crystal & space group & case & theory & remark & result \\
\hline
4H-SiC & P63mc & Y on Si's site, 4H polytype, quasi-cubic (k) Si site, neutral, 1 unpaired electron, 1e20 defects/cm³, averaged over directions & HSE06 (partly with r²SCAN force constants) + T-matrix and Boltzmann transport & the same calculation in r2SCAN missed its lab check; leaves out scattering by the defect's spin or reorientation; rough, as its electronic state depends on the k-points & lattice thermal conductivity at 300 K (with only the defect's mass change) 212 W/(m K); lattice thermal conductivity at 300 K (with only the defect's force-constant change) 176 W/(m K) \\
bixbyite In2O3 & Ia-3 & Cd on In's site, C2-symmetric In site, charge -1, no free-carrier scattering, 1e20 defects/cm³ & HSE06 (partly with r²SCAN force constants) + T-matrix and Boltzmann transport & the same calculation in r2SCAN missed its lab check on dopants that give free carriers & lattice thermal conductivity at 300 K (with only the defect's mass change) 12.8 W/(m K) \\